Computed values

compound; space group; theory; cell volume per atom [Å³ per atom]
HgZn4S3Se2; Imm2; Stillinger-Weber (force field); 22
Lu2SbPO8; P-42m; WC; 11